[Ga(C7H6N2)(H2O)5]3+ (solvent: water), octahedral, singlet, ligand bound by 1 ring N, protonated at ring N; ligand, in any protonation state: benzimidazole by ωB97M-V/SMD//B3LYP-D4 with no outer waters -> Ga–N(ring) Wiberg bond index 0.51, minimum gallium–water Wiberg bond index 0.38, highest Wiberg bond index (WBI) between Ga and a coordinated water molecule 0.40